Task: estimate the AM05 result for substitutional lead on the gallium site (PbGa) in GaAl₂B₂As₅ (space group R3m) (1/4 substitution) (remark: doubtful).
Answer: total magnetization of the cell 0.466 μB and highest spin moment of any atom 0.070 μB

Q: What does MGGAC give for substitutional phosphorus on the oxygen site (PO) (site 1 of 3) in Cs₂CO₃ (space group P2₁/c) (1/12 substitution)?
A: The total magnetization of the cell is 1.003 μB and the highest spin moment of any atom is 0.369 μB.

Q: What does PBEsol give for Cd substituting for Al in LuAlO3 (space group Imma) (1 in 8)?
A: The total magnetization of the cell is 1 μB and the highest spin moment of any atom is 0.126 μB.

Q: What does r2SCAN+D3(BJ)-ATM give for substitutional tantalum on the zirconium site (TaZr) (next to 4 S and 2 Se) in ZrSSe (space group Pm) (1/8 substitution) (remark: doubtful: the moment doesn't fit the electron count, so bands are partly filled on this k-mesh)?
A: The total magnetization of the cell is 0.796 μB and the highest spin moment of any atom is 0.295 μB.

Q: What does B1WC give for a neutral arsenic monovacancy (VAs) in strontium aluminum arsenide (SrAl₂As₂) (space group P6₃/mmc) (40-atom host supercell) (remark: doubtful)?
A: The total magnetization of the cell is 0.000 μB and the highest spin moment of any atom is 0.000 μB.

Task: estimate the r²SCAN result for substitutional lutetium on the lanthanum site (LuLa) in lanthanum manganese aluminum sulfide (La₃MnAlS₇) (space group P6₃) (1/6 substitution) (remark: not the ground state).
Answer: total magnetization of the cell 10 μB and highest spin moment of any atom 4.386 μB

Task: estimate the PBEsol+U result for N substituting for O (site 7 of 8) in Hf2ZrTiO8 (space group Pm) (12.5% N).
Answer: total magnetization of the cell 1 μB and highest spin moment of any atom 0.397 μB

Task: estimate the rVV10 result for a neutral Ge-on-Te antisite (site 2 of 7) in ScGeSb3Te7 (space group P3m1) (36-atom cell) (remark: doubtful).
Answer: total magnetization of the cell 0.284 μB and highest spin moment of any atom 0.026 μB

Q: What does SOGGA give for Br substituting for O in Fe2O3 (space group R-3c) (1 in 24) (remark: doubtful: the cells may be in different spin or electronic states, so their differences needn't come from the stated change)?
A: The total magnetization of the cell is 47.87 μB.

Q: What does PBEsol give for neutral antisite niobium on the tellurium sublattice (NbTe) in lithium niobium telluride (LiNbTe₂) (space group P6₃/mmc) (32-atom host supercell) (remark: doubtful: the moment doesn't fit the electron count, so bands are partly filled on this k-mesh)?
A: The total magnetization of the cell is 0.894 μB and the highest spin moment of any atom is 0.399 μB.

Task: estimate the DD-r2SCANH result for a neutral sodium monovacancy (VNa) (site 3 of 3) in Na₃MoO₃F₃ (space group R3) (30-atom host supercell).
Answer: total magnetization of the cell 1 μB and highest spin moment of any atom 0.462 μB

Task: estimate the r2SCAN+D3(BJ) result for a neutral phosphorus monovacancy (VP) (site 2 of 7) in Ga₄B₃P₇ (space group Cm) (42-atom host supercell).
Answer: total magnetization of the cell 1 μB and highest spin moment of any atom 0.243 μB

Task: estimate the PBEsol+SOC result for a neutral O vacancy (site 2 of 4) in ZnTiNb2O8 (space group P2) (24-atom cell).
Answer: total magnetization of the cell 1.995 μB, highest spin moment of any atom 0.563 μB and highest atom-resolved orbital moment mL in absolute value 0.027 μB

Q: What does r2SCAN+D4 give for a neutral rubidium monovacancy (VRb) in ordered Rb₀.₅K₁.₅NaAs (space group P3m1) (32-atom host supercell)?
A: The total magnetization of the cell is 0.999 μB and the highest spin moment of any atom is 0.111 μB.

Task: estimate the PBEsol result for substitutional vanadium on the germanium site (site 2 of 2) in ordered Sn₀.₂₅Ge₀.₇₅O₂ (space group C2/m) (1/9 substitution).
Answer: total magnetization of the cell 1 μB and highest spin moment of any atom 0.808 μB

Q: What does PBEsol give for Al substituting for Ga in VNiGa (space group P-6m2) (1 in 12) (remark: doubtful)?
A: The total magnetization of the cell is 1.994 μB.

Task: estimate the optPBE-vdW result for a neutral arsenic monovacancy (VAs) (site 2 of 4) in Ga₅AlAs₄Sb₂ (space group Pmm2) (24-atom host supercell) (remark: doubtful).
Answer: total magnetization of the cell 0.333 μB and highest spin moment of any atom 0.021 μB

Task: estimate the PBEsol result for substitutional chromium on the magnesium site (Cr_Mg) (site 1 of 2) in magnesium vanadium oxide (Mg₃V₂O₈) (space group Cmce) (1/6 substitution).
Answer: total magnetization of the cell 4 μB

Q: What does PBEsol+SOC give for Mn substituting for Fe in LiFeO3 (space group R-3) (1 in 8)?
A: The total magnetization of the cell is 1 μB, the highest spin moment of any atom is 2.116 μB and the highest atom-resolved orbital moment mL in absolute value is 0.077 μB.

Q: What does r²SCAN give for neutral lithium at an interstitial site (Liᵢ) in CsRbTeF₆ (space group P3) (27-atom host supercell)?
A: The total magnetization of the cell is 1 μB and the highest spin moment of any atom is 0.228 μB.

Q: What does r2SCAN+D4 give for a neutral strontium monovacancy (VSr) (site 2 of 2) in strontium copper oxide (Sr₅Cu₂O₈) (space group I4/mmm) (45-atom host supercell)?
A: The total magnetization of the cell is 1.996 μB and the highest spin moment of any atom is 0.232 μB.

Q: What does HSE03 give for substitutional hafnium on the nickel site (HfNi) in L12 Ni₃Fe (space group Pm3̄m) (1/24 substitution) (remark: doubtful)?
A: The total magnetization of the cell is 43 μB.

Q: What does mBEEF give for a neutral silicon monovacancy (VSi) (site 3 of 7) in GeSi₁₁ (space group R3) (48-atom host supercell)?
A: The total magnetization of the cell is 2 μB and the highest spin moment of any atom is 0.207 μB.

Q: What does PBEsol give for substitutional lead on the aluminum site (PbAl) in chromium aluminum fluoride (CrAlF₆) (space group R3̄) (1/4 substitution)?
A: The total magnetization of the cell is 11 μB and the highest spin moment of any atom is 2.493 μB.

Task: estimate the vdW-DF-cx result for a Rb-on-K substitution in potassium ferrite (KFeO₂) (space group #122) (1 in 8).
Answer: total magnetization of the cell 0.000 μB and highest spin moment of any atom 3.535 μB

Task: estimate the r²SCAN result for a neutral astatine monovacancy (VAt) in MgH₄O₂At₂ (space group C2/m) (36-atom host supercell).
Answer: total magnetization of the cell 1 μB and highest spin moment of any atom 0.095 μB

Q: What does rVV10 give for a neutral tungsten monovacancy (VW) (next to 3 S and 3 Se) in ordered W₀.₇₅Mo₀.₂₅S₁.₅Se₀.₅ (space group P6̄m2) (36-atom host supercell) (remark: doubtful)?
A: The total magnetization of the cell is 0.215 μB and the highest spin moment of any atom is 0.047 μB.

Task: estimate the r2SCAN+D4 result for substitutional indium on the zinc site (InZn) (site 4 of 4) in ordered Cd₀.₅Zn₀.₅Se₀.₈₇₅Te₀.₁₂₅ (space group Pm) (1/8 substitution) (remark: doubtful: the moment doesn't fit the electron count, so bands are partly filled on this k-mesh).
Answer: total magnetization of the cell 0.661 μB and highest spin moment of any atom 0.144 μB

Q: What does r²SCAN give for Cd₈PS₅Te₂ (space group P1) (close dopant pair) (remark: doubtful: the moment doesn't fit the electron count, so bands are partly filled on this k-mesh)?
A: The total magnetization of the cell is 0.713 μB and the highest spin moment of any atom is 0.225 μB.

Task: estimate the PBEsol result for a neutral germanium monovacancy (VGe) in ordered Ge₀.₁₂₅Si₀.₈₇₅ (space group P4̄m2) (64-atom host supercell) (remark: doubtful).
Answer: total magnetization of the cell 0.247 μB and highest spin moment of any atom 0.016 μB

Task: estimate the r2SCAN+D4 result for substitutional phosphorus on the selenium site (PSe) (site 2 of 2) in ZnIn₂S₂Se₂ (space group P1) (1/10 substitution).
Answer: total magnetization of the cell 1 μB and highest spin moment of any atom 0.482 μB

Task: estimate the r2SCAN+D3(BJ) result for substitutional iodine on the sulfur site (IS) (site 7 of 8) in titanium tin sulfide (TiSn₃S₈) (space group P3m1) (1/24 substitution) (remark: doubtful: the moment doesn't fit the electron count, so bands are partly filled on this k-mesh).
Answer: total magnetization of the cell 0.625 μB and highest spin moment of any atom 0.098 μB